First-principles data

Task: estimate the r²SCAN+rVV10 result for C<sub>14</sub>H<sub>15</sub>NO<sub>6</sub> (space group #2).
Answer: V<sub>zz</sub>(N) -2.55 ×10²¹ V/m², asymmetry parameter of the electric field gradient at N 0.09, magnitude of the N quadrupole coupling constant 1.26 MHz and highest zero-field quadrupole resonance frequency of the N nuclei 0.972 MHz

Q: What does r²SCAN+rVV10 give for La<sub>6</sub>CoBi<sub>2</sub> (space group #38)?
A: The V<sub>zz</sub>(Co) is 1.08 ×10²¹ V/m², the asymmetry parameter of the electric field gradient at Co is 0.73, the magnitude of the Co quadrupole coupling constant is 11.0 MHz, the highest zero-field quadrupole resonance frequency of the Co nuclei is 2.23 MHz, the V<sub>zz</sub>(Bi) is -5.52 ×10²¹ V/m² and the asymmetry parameter of the electric field gradient at Bi is 0.86.